1. CdRh2O4 (space group I41/amd), Pt substituting for Rh, 1 in 8: PET-MAD-S 1.6 (machine-learned potential) ΔE_sub 1.27 eV
2. Hf2S (space group P63/mmc), Sr substituting for Hf, 1 in 16: HSE (remark: doubtful: it includes the strain energy of another functional's geometry) ΔE_sub 2.05 eV
3. Sc2Pd (space group Fd-3m), Mg substituting for Sc (14-fold site), 1 in 16: DFT-LDA (remark: doubtful: it includes the strain energy of another functional's geometry) ΔE_sub 0.30 eV
4. L21 TiCo₂Al, Re(Ti) center, 1 in every 8 substituted: GGA-PBEsol ΔE_sub 1.97 eV
5. Cu₂GeS₃ (space group Imm2, #44), Cd(Cu) center, 1 in every 10 substituted: r²SCAN ΔE_sub 0.04 eV
6. Mo₃Co (space group Pm-3n, #223), Fe(Co) center, 1 in every 8 substituted: DFT-LDA (remark: doubtful: it includes the strain energy of another functional's geometry) ΔE_sub -0.05 eV
7. Rb₄PbBr₆ (space group R-3c, #167), In(Pb) center, 1 in every 4 substituted: r²SCAN ΔE_sub 0.90 eV
8. Zr₆RhAl₂ (space group P-62m, #189), Hg(Al) center, 1 in every 6 substituted: r²SCAN+SOC (remark: doubtful) ΔE_sub 0.58 eV
9. Y₄SiSb₂ (space group I-42d, #122), Hf(Y) center, 1 in every 16 substituted: r²SCAN ΔE_sub 1.39 eV
10. Sr₄SnO₆ (space group R-3c, #167), Ga(Sn) center, 1 in every 4 substituted: GGA-PBEsol ΔE_sub 1.57 eV
11. SrCuO2 (space group Cmcm), W substituting for Cu, 1 in 8: GGA-PBEsol ΔE_sub -0.89 eV
12. chalcopyrite CuAlTe₂, Ga(Cu) center, 1 in every 10 substituted: GGA-PBEsol ΔE_sub 1.29 eV
13. Pd3InAs (space group P1), Hg substituting for In (site 1 of 2), 1 in 6: rev-vdW-DF2 (remark: doubtful: it includes the strain energy of another functional's geometry) ΔE_sub 0.89 eV
14. WCoPt2 (space group I4/mmm), Zr substituting for W, 1 in 9: GGA-PBEsol ΔE_sub -2.40 eV
15. Sr5O4 (space group I4/m), Ba substituting for Sr (5-fold site), 1 in 20: r²SCAN-L (remark: doubtful: it includes the strain energy of another functional's geometry) ΔE_sub 0.47 eV
16. L12 FePd3 (space group Pm-3m), Be substituting for Pd, 1 in 24: GGA-PBEsol ΔE_sub -0.25 eV
17. La₂BiO₂ (space group I4/mmm, #139), Ru(Bi) center, 1 in every 5 substituted: r²SCAN ΔE_sub 4.37 eV
18. Ti₃SiN₂ (space group P6₃/mmc, #194), Al(Si) center, 1 in every 8 substituted: r²SCAN ΔE_sub -0.04 eV
19. half-Heusler YbPtBi, Pd(Pt) center, 1 in every 16 substituted: PET-OMat-S (machine-learned potential) ΔE_sub 0.35 eV
20. brownmillerite Ca₂Al₂O₅, Ge(Al) center (4-fold site), 1 in every 8 substituted: PET-OMat-S (machine-learned potential) ΔE_sub 4.96 eV
21. Fe13Ga3 (space group Amm2), Zn substituting for Ga (next to 12 Fe and 2 Ga), 1 in 6: r²SCAN ΔE_sub 0.41 eV
22. TaWN (space group P31m, #157), S(N) center (site 2 of 2), 1 in every 9 substituted: HSE ΔE_sub 3.49 eV
23. MnFe₂Ge₃ (space group Cmmm, #65), In(Ge) center (site 2 of 2), 1 in every 18 substituted: r²SCAN+rVV10 (remark: doubtful: it includes the strain energy of another functional's geometry) ΔE_sub 0.40 eV
24. La₃Ga₄Cl (space group I4/mcm, #140), Se(Cl) center, 1 in every 4 substituted: r²SCAN ΔE_sub -0.20 eV